Compound, Space group, Case, Functional, Remark, Result
NiSi, Pnma, "Ge migration by the interstitial mechanism, axes b < a < c", optB86b-vdW on r²SCAN geometries, not checked against measurements, "energy barrier for migration parallel to [010] 1.55 eV; E_m (3D) 1.79 eV; highest saddle-point energy along the Ge diffusion path relative to bulk Ge 4.85 eV; ΔE (true interstitial − most stable form, on a host atom's site) 1.41 eV; migration barrier for purely interstitial diffusion, without occupying a host lattice site 0.52 eV"
Si vacancy on Si-terminated W5Si3-type W5Si3(110), -, "as-cleaved surface cell kept, top atoms shifted to the lowest minimum found", DFT (PBEsol), the same calculation in r2SCAN missed its lab check on pure metals' adatoms, "barrier height for migration along the [001] direction 2.98 eV; activation energy for diffusion along [001] (formation + migration), stoichiometric crystal at 300 °C 4.70 eV; E_m (⊥ [001]) 3.44 eV; diffusion activation energy normal to [001], including the defect formation energy, for the stoichiometric crystal at 300 °C 5.15 eV"
N1 V1, P-6m2, "vacancy-assisted ruthenium migration, replacing vanadium, with a vanadium-site vacancy as its partner", HSE06 on r²SCAN geometries, not checked against measurements; a hybrid on so coarse a k-mesh is unreliable in a metal; activation energies built on it missed their lab check, energy barrier for migration parallel to [001] 2.97 eV
rhombohedral perovskite LaAlO3, -, "vacancy-assisted diffusion of substitutional nitrogen on oxygen sites, path: the lowest for long-range travel, charge +1", DFT (PBEsol), an unconfirmed saddle; not checked against measurements, migration barrier 1.28 eV